LaAu4In in F-43m by DFT-PBEsol → E<sub>form</sub> -0.5 eV per atom